Calculated properties

transition-state theory on optB88-vdW//r²SCAN+rVV10 gives bis(tert-butylimido)bis(dimethylamido)molybdenum adsorbed on a full inhibitor layer of 3-hexyne (bound by hexyne → C6H9* + ½ H2; 2.8 per nm²), less one molecule per cell, on bare TiN(100) (1.78 nm² cell, gas at 10 Pa) (remark: not checked against measurements; with estimated vibrations) a log10 of the equilibrium fractional coverage of the molecular (non-dissociated) precursor state at 250 °C, ignoring its reactions of -4.0.
r²SCAN-D4//ωB97X-D3(BJ) gives electron-induced heterolytic cleavage of an isolated GeH2F molecule into F⁻ and the ion–neutral complex GeH2⁺ (remark: not checked against measurements) a reaction threshold energy from thermochemistry at 0 K of 10.03 eV.